| crystal | system | theory | remark | result |
|---|---|---|---|---|
| monoclinic ZrO2, space group P21/c, with Ge on 6.25% and Sn on 6.25% of cation sites | unstressed, disorder represented by a single Zr28Ge2Sn2O64 quasirandom cell | DFT (LDA) | not checked against measurements | calculated bandgap (counting any defect levels) 3.38 eV |
| planar-constrained hexagonal h-GaN with 12.5% of the cations replaced by Zn and 4.17% by W | unstressed, disorder represented by a single Ga40Zn6W2N48 quasirandom cell | HSE06 on r2SCAN+rVV10 geometries | this method missed its lab check | calculated bandgap (counting any defect levels) 2.17 eV |
| wurtzite ZnO doped with Ga (4.17% of cation sites), charge-compensated by cation vacancies (2.08% of cation sites) | no applied stress, one quasirandom Zn45Ga2O48 supercell, single-domain homogeneous reversal by way of the h-BN-type structure | HSE06 on r2SCAN+rVV10 geometries | - | calculated bandgap (at the transition state) 2.63 eV |
| Ba-substituted m-phase HfO2 (P21/c) with a Ba cation fraction of 6.25% and a compensating O-vacancy fraction of 3.12% | εxx = εyy = -2% referred to the polar phase's (001) plane, this phase's own lowest-energy orientation, one SQS realization, Hf30Ba2O62 | DFT (LDA) | not checked against measurements; the monoclinic phase is strongly distorted | calculated bandgap (counting any defect levels) 3.76 eV |
| antipolar orthorhombic (Pbca) ZrO2 with Al on 6.25% of the cation sites and Ta on 6.25% of the cation sites | clamped to the polar phase's (001) plane at +2% biaxial strain, in its own lowest orientation, one quasi-random Zr28Al2Ta2O64 cell | HSE06 on r2SCAN+rVV10 geometries | not checked against measurements | calculated bandgap (counting any defect levels) 5.05 eV |
| antipolar orthorhombic (Pbca) ZrO2 with Gd on 12.5% of the cation sites and compensating vacancies on 3.12% of the O sites | clamped to the polar phase's (001) plane at +2% biaxial strain, in its own lowest orientation, one quasi-random Zr28Gd4O62 cell | HSE06 on r2SCAN+rVV10 geometries | not checked against measurements; 4f levels left out | calculated bandgap (counting any defect levels) 5.21 eV |
| a parallel bilayer of CdI2-type ZnBr2 on ZrS2 in AbC AbC stacking | sites lettered from the bottom, anions in capitals, strained to a common lattice | r2SCAN+rVV10 | not checked against measurements | calculated bandgap 1.58 eV |
| Sn-substituted Pbca Hf0.5Zr0.5O2 (antipolar orthorhombic), Sn/(all cations) = 6.25% | εxx = εyy = 0% referred to the polar phase's (001) plane, this phase's own lowest-energy orientation, one SQS realization, Hf15Zr15Sn2O64 | HSE06 on r2SCAN+rVV10 geometries | not checked against measurements | calculated bandgap (counting any defect levels) 5.47 eV |
| HfO2 in the tetragonal P42/nmc phase with 6.25% scandium and 6.25% phosphorus substitution on the cation sublattice | unstressed, disorder represented by a single Hf28Sc2P2O64 quasirandom cell | DFT-HSE06 | not checked against measurements; the tetragonal cell is distorted, and is tetragonal only on average | calculated bandgap (counting any defect levels) 6.11 eV |
| Al- and Nb-codoped o-HfO2 (Pca2₁), Al at 6.25% and Nb at 6.25% of the cation sublattice | εxx = εyy = -2% referred to the polar phase's (001) plane, this phase's own lowest-energy orientation, one SQS realization, Hf28Al2Nb2O64 | HSE06 on r2SCAN+rVV10 geometries | not checked against measurements | calculated bandgap (counting any defect levels) 4.72 eV |
| polar orthorhombic (Pca21) HfO2 with Sc on 12.5% of the cation sites and compensating vacancies on 3.12% of the O sites | (001)-oriented film at -2% epitaxial strain, biaxial, one Hf28Sc4O62 special quasirandom structure, uniform switching through the t-phase | HSE06 on r2SCAN+rVV10 geometries | the tetragonal structure is distorted | calculated bandgap (at the transition state) 5.77 eV |
| perovskite SrTiO3:Ba,Hf (2 Ba_Sr + 2 Hf_Ti per 8 f.u.) | one SQS, cell shape and volume relaxed to zero stress, space group Cc | DD-PBE0 on r2SCAN+rVV10 geometries | not checked against measurements | calculated bandgap 4.00 eV |
| Ge- and Ti-codoped o-ZrO2 (Pca2₁), Ge at 6.25% and Ti at 6.25% of the cation sublattice | fully relaxed, one Zr28Ge2Ti2O64 SQS, uniform shift-across (SA) switching path through Pbcm, O passing through the cation planes | HSE06 on r2SCAN+rVV10 geometries | the polar phase is strongly distorted | calculated bandgap (at the transition state) 4.75 eV |
| Eu-substituted m-phase ZrO2 (P21/c) with a Eu cation fraction of 6.25% and a compensating O-vacancy fraction of 1.56% | unstressed, disorder represented by a single Zr30Eu2O63 quasirandom cell | DFT-HSE06 | not checked against measurements; 4f levels left out | calculated bandgap (counting any defect levels) 5.30 eV |
| Mg- and W-codoped o-HfO2 (Pca2₁), Mg at 6.25% and W at 6.25% of the cation sublattice | unstressed, disorder represented by a single Hf28Mg2W2O64 quasirandom cell | HSE06 on r2SCAN+rVV10 geometries | not checked against measurements | calculated bandgap (counting any defect levels) 3.94 eV |
| wurtzite Al0.67Sc0.33N with Y on 16.7% of the cation sites | (0001) film at -3% biaxial strain, one quasi-random Al24Sc16Y8N48 cell, lowest unconstrained path found for polarization reversal in 48 formula units | HSE06 on r2SCAN+rVV10 geometries | - | calculated bandgap (at the transition state) 3.87 eV |
| polar orthorhombic (Pca21) Hf0.5Zr0.5O2 with Ba on 3.12% of the cation sites and compensating vacancies on 1.56% of the O sites | εxx = εyy = +1% referred to the polar phase's (001) plane, this phase's own lowest-energy orientation, one SQS realization, Zr16Hf15BaO63 | r2SCAN+rVV10 | not checked against measurements | calculated bandgap (counting any defect levels) 4.32 eV |
| zinc blende GaN with Sr on 4.17% of the cation sites and Hf on 4.17% of the cation sites | stress-free, one quasi-random Ga44Sr2Hf2N48 cell | DFT-PBEsol | the same calculation in HSE06 missed its lab check | calculated bandgap (counting any defect levels) 1.01 eV |
| AlN (wurtzite), Zn content 16.7% and Ti content 16.7% of cation sites | (0001) layer, +1% biaxial strain, one quasi-random Al32Zn8Ti8N48 structure, lowest polarization-inversion path found with no constraint on the path, 48 formula units | HSE06 on r2SCAN+rVV10 geometries | - | calculated bandgap (at the transition state) 2.06 eV |
| Pca2₁ ZrO2 | (011) film, +2% biaxial strain, homogeneous switching via Pbcm with O crossing the cation planes | HSE06 on r2SCAN+rVV10 geometries | - | calculated bandgap (at the transition state) 5.48 eV |
| single-layer α-In2Se3-structured Al2SSe2 with atomic planes S/Al/Se/Al/Se from the bottom up | polar form: fourfold metal down, structure: reversed, fourfold metal up, lattice of the polar form | r2SCAN+rVV10 | not checked against measurements | calculated bandgap 2.19 eV |
| a (111) superlattice of rock-salt SrO and BaO | 2 and 2 cation planes in turn, stress-free, space group R-3m | r2SCAN+rVV10 | not checked against measurements | calculated bandgap 2.78 eV |
| AlN (wurtzite), Mg content 16.7% and Si content 16.7% of cation sites | (0001) layer under equibiaxial strain of +2%, one Al32Mg8Si8N48 special quasi-random cell, domain-wall-free polarity inversion through the h-BN-like layered structure | HSE06 on r2SCAN+rVV10 geometries | - | calculated bandgap (at the transition state) 4.24 eV |
| planar-constrained hexagonal h-AlN with 12.5% of the cations replaced by Li and 12.5% by V | unstressed, disorder represented by a single Al36Li6V6N48 quasirandom cell | HSE06 on r2SCAN+rVV10 geometries | this method missed its lab check; a structure wasn't relaxed in its final electronic state; a structure has almost no gap, so the k-mesh may be too coarse | calculated bandgap (counting any defect levels) 0.61 eV |
| bilayer of SnSSe (Se-Sn-S from the bottom) on SnSSe (S-Sn-Se from the bottom) in AbC BcA stacking | anion positions in capital letters, lowest atomic plane first | HSE06 on r2SCAN+rVV10 geometries | not checked against measurements | calculated bandgap 1.46 eV |
| SeMoS/SMoSe bilayer of Janus MoSSe in the AbA BcB configuration | P = 4 GPa along the layer normal, ABC notation starting at the bottom, uppercase for anion sites | rev-vdW-DF2 | not checked against measurements | calculated bandgap 0.59 eV |
| Hf0.5Zr0.5O2 in the tetragonal P42/nmc phase with 6.25% strontium and 12.5% tantalum substitution on the cation sublattice | unstressed, disorder represented by a single Hf13Zr13Ta4Sr2O64 quasirandom cell | HSE06 on r2SCAN+rVV10 geometries | not checked against measurements; the tetragonal cell is distorted, and is tetragonal only on average | calculated bandgap (counting any defect levels) 5.10 eV |
| layered hexagonal (held flat) ZnO with Cd on 8.33% of the cation sites | clamped to the wurtzite phase's (0001) plane at 0% biaxial strain, one quasi-random Zn44Cd4O48 cell | DFT-r2SCAN | the same calculation in HSE06 missed its lab check | calculated bandgap (counting any defect levels) 1.28 eV |
| polar orthorhombic (Pca21) Hf0.5Zr0.5O2 with Lu on 6.25% of the cation sites and compensating vacancies on 1.56% of the O sites | εxx = εyy = +2% referred to the polar phase's (001) plane, this phase's own lowest-energy orientation, one SQS realization, Hf15Zr15Lu2O63 | HSE06 on r2SCAN+rVV10 geometries | not checked against measurements | calculated bandgap (counting any defect levels) 4.98 eV |
| single layer of SnS-type PbTe | relaxed from a polar initial structure | r2SCAN+rVV10 | not checked against measurements; it has no polar well | calculated bandgap 1.51 eV |
| P42/nmc tetragonal Hf0.5Zr0.5O2, Zn on 3.12% of cation sites, compensating O vacancies on 1.56% of O sites | εxx = εyy = -2% referred to the polar phase's (111) plane, this phase's own lowest-energy orientation, one SQS realization, Zr16Hf15ZnO63 | DFT-r2SCAN | not checked against measurements; the tetragonal cell is distorted, and is tetragonal only on average | calculated bandgap (counting any defect levels) 4.41 eV |
| polar orthorhombic (Pca21) ZrO2 with In on 6.25% of the cation sites and compensating vacancies on 1.56% of the O sites | (111)-oriented film at 0% epitaxial strain, biaxial, one Zr30In2O63 special quasirandom structure, uniform switching through the t-phase | HSE06 on r2SCAN+rVV10 geometries | - | calculated bandgap (at the transition state) 5.01 eV |